Compound & Space group & System & Theory & Remark & Result \\
\hline
non-crystalline InGaZnO$_4$ & - & In atom (with a share of the trapped electrons; neighbours O at 2.09, 2.13 and 2.17 Å; nearest metal Ga at 2.73 Å; 1.41 Å from the defect) at an O vacancy (charge 0; the missing O was bonded to 2 In and 1 Ga; nearest metals In at 1.4 Å, Ga at 1.7 Å, In at 2.2 Å, Ga at 3.7 Å and Ga at 3.7 Å) & DFT-r2SCAN & such values missed their lab check, which had only other elements; a learned potential made the glass & quadrupole coupling C_Q of ¹¹⁵In -197 MHz; field-gradient asymmetry η 0.65 \\
aqueous cleavage of the Sn-O bond of Sn(OH)3-OSn(OH)2CH3 (a cluster model of a tin-oxo resist) by OH⁻ & - & 1 M etchant, +3 explicit H2O, hydrolytic cleavage & ωB97M-V/C-PCM//B3LYP-D4 & this method missed its lab check; the metal has fewer neighbors than in many solids, so may react far more easily than its film; the metal may hold too few waters; ωB97M-V's barriers on metals are below measured ones; forms with a further bridge, which can be much lower, were left out & Gibbs energy barrier at 25 °C (largest rise from the reactants or any minimum reached first) 25.8 kJ/mol; log10 of the Eyring rate per bond in s⁻¹ (25 °C, 1 mol/L of etchant) 8.3 \\
SiClF$_3$ adsorbed on the (10$\bar{1}$2) facet of TaSi$_2$ with Si as the terminating layer & - & - & rev-vdW-DF2 & - & zero-point energy change on adsorption 0.02 eV; net Bader charge on the adsorbate -0.05 e; work function change on adsorption (one adsorbate per 1.53 nm²) -0.02 eV; highest harmonic wavenumber of the adsorbate 960 cm-1 \\
zero-bias MIM junction of FE Hf$_{0.5}$Zr$_{0.5}$O$_2$(001) (Pca2_1) with Mo(110) on both sides & - & single-domain ordered alloy 8 cation planes thick, atomically sharp interfaces, body-centered cubic molybdenum strained to the film, top contact with yttrium replacing every outermost cation and 1/2 oxygen removed per replaced cation, polarization measured from cubic fluorite and directed toward that contact & PBEsol on r²SCAN+rVV10 geometries & the same calculation in HSE06 missed its lab check & electron barrier (interface that the polarization points away from) 1.26 eV; electron barrier (interface that the polarization points toward) 0.71 eV; hole barrier (interface that the polarization points away from) 2.75 eV; hole barrier (interface that the polarization points toward) 3.30 eV \\
gas-phase dissociative electron attachment e⁻ + GaEtCl → GaCl + C2H5⁻ & - & - & CCSD(T)//ωB97X-D3(BJ) & not checked against measurements & thermochemical threshold energy at 0 K 0.89 eV \\
gallia & C2/m, No. 12 & β-Ga2O3 structure, b < c < a, β = 104°, uniaxial tensile stress along [010] & DFT-r2SCAN & past the first instability in r2SCAN & strain energy (at 10% tensile strain) 72.0 meV/atom; strain energy (at 12.5% tensile strain) 105.4 meV/atom; strain energy (at 15% tensile strain) 141.5 meV/atom; strain energy (at 17.5% tensile strain) 178.6 meV/atom; strain energy (at 18.8% tensile strain) 197.0 meV/atom; strain energy (at 20% tensile strain) 214.6 meV/atom \\
a free-standing (011) film of 8 cation layers cut from polar orthorhombic (Pca21) Hf0.5Zr0.5O2 & - & polar axis c, Hf and Zr in alternate planes, with 2 H2O taken up on each face and 1 × (H⁺ taken off on the positive face and H⁺ added on the negative face) per 37 Å² cell & r²SCAN on r²SCAN+rVV10 geometries & not checked against measurements; sensitive to the arrangement of H & vacuum level at the polarization's positive face minus that at its negative face 1.37 eV \\
2-atom Pt cluster on the bare, p(2×2)-reconstructed Ge(100) surface with buckled dimers & - & putative global minimum, including any reaction with the surface & DFT-PBEsol & the same calculation in r2SCAN+rVV10 missed its lab check; may include a change of the surface itself; it reacts with the surface, and a lower structure may well be missing; the program warned about an electronic state & binding energy per atom against free atoms (positive if bound) 6.27 eV \\
interstitial H at the RuAl(110)/Si-terminated 3C-SiC(111) interface & - & lowest-energy site, one solute atom per 1.64 nm², 13:20 surface unit cell match, twist angle 16.1°, SiC strain 0.8% and -1.3% & DFT-r2SCAN & an idealized interface, with no sites tried inside the SiC & shortest H-Ru distance from the solute 1.72 Å; shortest H-Al distance from the solute 1.92 Å; shortest H-Si distance from the solute 2.22 Å; Bader charge of the H solute -0.39 e; Voronoi volume of the H solute 8.9 Å³ \\
O$_2$ coadsorbed with acac on Ru(0001) (acac preadsorbed at 1.9 nm⁻²) & - & 1.59 nm² cell, acac: acetylacetonate & rev-vdW-DF2 & an adsorbed state may be short-lived & net Bader charge on the adsorbate -1.02 e; work function change on adsorption 0.17 eV; highest harmonic wavenumber of the adsorbate 544 cm-1 \\
cubic indium sesquioxide & - & manganese interstitial migration, path: the lowest for long-range travel, charge +2 & DFT-PBEsol & the supercell may bias an open shell's anisotropy; not checked against measurements & slope of the migration barrier with tensile biaxial strain in the (001) plane (minimum over orientations) -102 meV/%; slope of the migration barrier with tensile biaxial strain in the (001) plane (maximum over orientations) -16 meV/%; slope of the migration barrier with tensile strain under uniaxial stress along [110] (minimum over orientations) -70 meV/%; slope of the migration barrier with tensile strain under uniaxial stress along [110] (maximum over orientations) 41 meV/% \\
bromine-modified NiSi(010) (initially bare, 7.1 adsorbed Br/nm², Pnma indexing with b as the smallest lattice constant) & - & removal of one surface atom as SiBr4(g), 1.13 nm^2 surface supercell & r²SCAN+rVV10 & not checked against measurements; a rebuilt layer, which a real surface needn't reach; an upper bound; the starting surface has a lower form & removal energy (at the easiest site found, with any ligands taken from the surface) 3.26 eV \\
HBr on tetragonal MoSi$_2$(112) with Si termination & - & - & r²SCAN+rVV10//rev-vdW-DF2 & the same calculation in rev-vdW-DF2 missed its lab check & adsorption energy (negative if bound) -0.32 eV \\
Ge_i in a-SiN:H ([H] = 20 at.%) & - & electron chemical potential at midgap & r²SCAN+rVV10 on r²SCAN geometries & not checked against measurements; the glass is a bond-switching model; no lower charge was tried; the guest binds to a flaw of the glass in some cells & most stable charge state 0.00 e \\
dissociation of adsorbed SiHF into adsorbed SiF and H on Ir(211) & - & - & rev-vdW-DF2 & the saddle is mainly another motion than the bond's breaking & Si-H distance in the transition state (breaking bond) 1.51 Å; magnitude of the transition state's imaginary frequency (rigid slab) 86 cm-1; net Bader charge on the adsorbate in the transition state 0.67 e; zero-point correction to the forward barrier -0.03 eV \\
dissociation of gaseous CF$_3$CH=CF$_2$ into CF$_2$CHCF$_2$ and F & - & parent molecule: 1,1,3,3,3-pentafluoropropene & B2GP-PLYP-D3(BJ)//ωB97X-D3(BJ) & not checked against measurements & bond dissociation energy at 0 K 4.98 eV \\